[HSE] Si, N_{i}-O_{i} pair, charge 0, spin 1/2, about Cs symmetry, nucleus: Si with 4 Si at 2.34 to 2.36 Å, 3.78 Å from the atom with the most spin, mean of 2 alike (remark: this charge is never the stable one; the isotropic part lacks core polarization): ²⁹Si Fermi contact term = -26.2 MHz, ²⁹Si anisotropic HFCC A_aniso (A∥ = A_iso + 2A_aniso) = -3.47 MHz